Calculated properties

compound  space group  case  theory  remark  result  lab value
MnNi5  Amm2  -  r2SCAN+rVV10  -  N(E) within ~0.4 eV of EF 0.940 states/eV per atom; spin polarisation near the Fermi level -65.18 %; maximum site-projected spin moment 3.595 μ_B  -
Hf₄InGaC₂  R3̄m  SL with (m, n) = (2, 2)  r2SCAN  -  N(E) within ~0.4 eV of EF 0.272 states/eV per atom  -
OsCoSn₄  I422  -  PBEsol  -  N(E) within ~0.4 eV of EF 0.677 states/eV per atom  -
CoPdSi₂  P2₁/m  SL with (m, n) = (1, 1)  HSE06  -  N(E) within ~0.4 eV of EF 0.154 states/eV per atom  -
CoNi  P4/nmm  -  WC  -  N(E) within ~0.4 eV of EF 1.204 states/eV per atom; spin polarisation near the Fermi level -62.53 %; maximum site-projected spin moment 1.683 μ_B  CoNi (Fm-3m): ordered moment = 1.8 μB (for Co, neutron diffraction)
SrAuP  I-4m2  -  r2SCAN  -  N(E) within ~0.4 eV of EF 0.179 states/eV per atom  -
TiNbCoNiCu₂  P3m1  SL with (m, n) = (1, 1)  rev-vdW-DF2  -  N(E) within ~0.4 eV of EF 0.844 states/eV per atom  -
Ag₄Au₂InSn  P3m1  SL with (m, n) = (1, 1)  PBEsol+D3(BJ)  -  N(E) within ~0.4 eV of EF 0.296 states/eV per atom  -
D022 VNi₃  -  -  BEEF-vdW  -  N(E) within ~0.4 eV of EF 0.836 states/eV per atom  -
TaMoC₂  P6̄m2  SL with (m, n) = (3, 3)  r2SCAN  -  N(E) within ~0.4 eV of EF 0.479 states/eV per atom  -
ordered Mo₀.₅W₀.₅Pt₂  Pmmn  SL with (m, n) = (2, 2)  OFR2  -  N(E) within ~0.4 eV of EF 0.559 states/eV per atom  -
MnCu₅  Amm2  -  HISS  not the ground state  N(E) within ~0.4 eV of EF 0.234 states/eV per atom; spin polarisation near the Fermi level -7.32 %; maximum site-projected spin moment 4.392 μ_B  -
ScHfN₂  P4/mmm  -  r2SCAN-L  -  N(E) within ~0.4 eV of EF 0.220 states/eV per atom  -
NbB2  R-3m  -  HSE06  -  N(E) within ~0.4 eV of EF 0.114 states/eV per atom  -
YCu₃AsP  P3̄m1  SL with (m, n) = (2, 2)  r2SCAN  -  N(E) within ~0.4 eV of EF 0.092 states/eV per atom  -
Ag₃In  I4/mmm  -  PBEsol  -  N(E) within ~0.4 eV of EF 0.285 states/eV per atom  -